DFT results

When InP doped with Cd to 1×10¹³ cm⁻³ at a strain of +0.5% is calculated with effective-mass theory with HSE06 parameters and dopant level, the binding energy is 40.6 meV and the rms radius is 2.51 nm.

When GaP:Mg ([Mg] = 2×10¹⁶ cm⁻³, ε = +0.6%) is calculated with effective-mass theory with HSE06 parameters and dopant level, the binding energy is 43.5 meV.

We ran VASP (PBEsol) on silicon under +0.35% strain with gallium impurities at a concentration of 1×10¹⁶/cm³ and found that its binding energy is 42.4 meV and its rms radius is 2.56 nm.